Calculated properties

WC run on In₄NPBi₂ (P3m1, trigonal), under 4 GPa (remark: doubtful) finished: density of states within about 0.2 eV of the Fermi level = 0.411 states/eV per atom
r2SCAN run on La₄PSe₃ (I4/mmm, tetragonal), +2.25% isotropic strain within the (001) plane finished: density of states within about 0.2 eV of the Fermi level = 0.516 states/eV per atom, energy relative to the unstrained cell = 16.19 meV/atom, mean in-plane stress, positive in tension = 3.787 GPa
AM05 run on In (I4/mmm) finished: density of states within about 0.2 eV of the Fermi level = 0.415 states/eV per atom, mean Fermi velocity = 15.64 10⁵ m/s
r2SCAN+D3(BJ) run on TiPt2SSe5 (P3m1), +2% biaxial strain in the (0001) plane finished: density of states within about 0.2 eV of the Fermi level = 0.181 states/eV per atom, energy relative to the unstrained cell = 8.426 meV/atom, mean in-plane stress, positive in tension = 3.186 GPa
LDA run on NiGeOS (P4/nmm, tetragonal) finished: density of states within about 0.2 eV of the Fermi level = 0.462 states/eV per atom
PBEsol run on MnAl₆Sn₂ (P-62m, hexagonal) finished: density of states within about 0.2 eV of the Fermi level = 0.300 states/eV per atom, spin polarisation near the Fermi level = 2.59 %, largest spin moment on one atom = 0.632 μB, magnetocrystalline anisotropy (positive for an easy axis) = 0.001 meV/atom, magnetocrystalline anisotropy per volume (positive for an easy axis) = 0.011 MJ/m³, orbital moment of the most magnetic element = 0.002 μB
rMS-RPBEl run on Ba₂Ga₃Al₄Ge (P-4m2, tetragonal), (001) biaxial strain, ε∥ = +4.5%, ε⊥ = 0 finished: density of states within about 0.2 eV of the Fermi level = 0.288 states/eV per atom
PBEsol run on antiperovskite Sc₃InN (Pm-3m, cubic), +1.2% isotropic strain within the (111) plane finished: density of states within about 0.2 eV of the Fermi level = 0.476 states/eV per atom, energy relative to the unstrained cell = 3.776 meV/atom, mean in-plane stress, positive in tension = 2.999 GPa
TM run on Sr₂Pd₃CuBi₄ (P-4m2, tetragonal), under uniaxial strain of -1.6% in the [100] direction finished: density of states within about 0.2 eV of the Fermi level = 0.460 states/eV per atom
r2SCAN run on Cu₂In₃Si₂ (C2/m, monoclinic) (remark: doubtful) finished: density of states within about 0.2 eV of the Fermi level = 0.318 states/eV per atom
r2SCAN+SOC run on Au2CuSn4 (R-3m) finished: density of states within about 0.2 eV of the Fermi level = 0.373 states/eV per atom
vdW-DF3-opt1 run on WIr₅Al₄ (P4/mmm, tetragonal) finished: density of states within about 0.2 eV of the Fermi level = 0.282 states/eV per atom
r2SCAN run on LaAuSbBi (Pmm2, orthorhombic) (remark: doubtful) finished: density of states within about 0.2 eV of the Fermi level = 0.313 states/eV per atom
PBEsol run on Mg₂Pd₆B (Fm-3m, cubic), under uniaxial strain of +1.5% in the [110] direction finished: density of states within about 0.2 eV of the Fermi level = 0.383 states/eV per atom, energy relative to the unstrained cell = 1.544 meV/atom, uniaxial stress, positive in tension = 2.282 GPa
r2SCAN run on MgZrPt (P-62m, hexagonal) finished: density of states within about 0.2 eV of the Fermi level = 0.727 states/eV per atom, shear modulus (Hill average) = 34.42 GPa, Young's modulus (Hill average) = 94.87 GPa, elastic constant C11 = 169.1 GPa, elastic constant C12 = 102.4 GPa, elastic constant C13 = 119.4 GPa
PBEsol run on TiMnFe₂Ir₂Al₂ (P-4m2, tetragonal) finished: density of states within about 0.2 eV of the Fermi level = 0.572 states/eV per atom, spin polarisation near the Fermi level = 83.63 %, largest spin moment on one atom = 2.888 μB, magnetocrystalline anisotropy (positive for an easy axis) = 0.083 meV/atom, magnetocrystalline anisotropy per volume (positive for an easy axis) = 1.052 MJ/m³, orbital moment of the most magnetic element = 0.072 μB
r2SCAN run on Hf₃GeO (Cmcm, orthorhombic), under uniaxial strain of +1.2% in the [100] direction finished: density of states within about 0.2 eV of the Fermi level = 0.281 states/eV per atom, energy relative to the unstrained cell = 1.243 meV/atom, uniaxial stress, positive in tension = 2.108 GPa
r2SCAN run on Co₆N (P-31m, trigonal) finished: density of states within about 0.2 eV of the Fermi level = 0.811 states/eV per atom, spin polarisation near the Fermi level = -54.60 %, largest spin moment on one atom = 1.848 μB
PBEsol run on TaNbC₂ (P-6m2, hexagonal), under 10 GPa finished: density of states within about 0.2 eV of the Fermi level = 0.399 states/eV per atom, mean Fermi velocity = 4.490 10⁵ m/s
r2SCAN+D3(BJ) run on Au, under uniaxial strain of -2.4% in the [110] direction finished: density of states within about 0.2 eV of the Fermi level = 0.265 states/eV per atom, mean Fermi velocity = 14.44 10⁵ m/s
revTPSS run on ZrIr₂Au (P4/mmm, tetragonal), under uniaxial strain of +2% in the [001] direction finished: density of states within about 0.2 eV of the Fermi level = 0.783 states/eV per atom, mean Fermi velocity = 3.263 10⁵ m/s
vdW-DF3-opt2 run on Ag3Bi2 (C2/m), on the lattice of Ag3In2 finished: density of states within about 0.2 eV of the Fermi level = 0.398 states/eV per atom
r2SCAN+rVV10 run on Fe3In (Pm-3n), on the lattice of Fe3Cd finished: density of states within about 0.2 eV of the Fermi level = 0.616 states/eV per atom, spin polarisation near the Fermi level = -34.73 %, largest spin moment on one atom = 2.797 μB
PBEsol run on Co₇Ir (I4/mmm, tetragonal) (remark: doubtful: it relaxed to a cell whose proportions differ from the given one's by over 8%) finished: density of states within about 0.2 eV of the Fermi level = 1.232 states/eV per atom, spin polarisation near the Fermi level = -70.96 %, largest spin moment on one atom = 1.789 μB